First-principles data

monoclinic hafnium(IV) oxide in P2<sub>1</sub>/c, V<sub>O</sub>-V<sub>O</sub> associate, charge +1, spin 1/2, on the O site with 4 Hf at a mean 2.20 Å and the O site with 3 Hf at a mean 2.08 Å, about C1 symmetry, nucleus: Hf with 5 O at 2.03 to 2.23 Å, 3.43 Å from the atom with the most spin; PBEsol on HSE06 geometries (remark: hardly checked against measurements for such a metal; the orbital term is left out, and may be large; the isotropic part lacks core polarization); isotropic ¹⁷⁷Hf hyperfine coupling a -1.03 MHz; axial ¹⁷⁷Hf hyperfine coupling b (A∥ = a + 2b) 8.55 MHz